Simulation summary

Task: estimate the HSE06+D3 result for COTe (R3m).
Answer: B0 4 GPa

Task: estimate the MACE-MPA-0 (machine-learned potential) result for ScRh4Ga3 (R-3m).
Answer: B0 181 GPa

Task: estimate the SevenNet-0 (machine-learned potential) result for Sc4LiZnGa2 (P4/mmm).
Answer: B0 71 GPa

Q: What does SG4 give for Hf2FeIn (P4/mmm)?
A: The B0 is 128 GPa.

Task: estimate the Stillinger-Weber (force field) result for HgCd3S3Te (P3m1).
Answer: B0 57 GPa

Task: estimate the PBEsol result for Mg2NiCd (Fm-3m) (on the lattice of Mg2NiCu).
Answer: B0 137 GPa

Q: What does MACE-MPA-0 (machine-learned potential) give for AlSiTaO6 (P4_2nm)?
A: The B0 is 227 GPa.

Q: What does HSE06 give for Ag2In3Bi (Fmm2)?
A: The B0 is 53 GPa.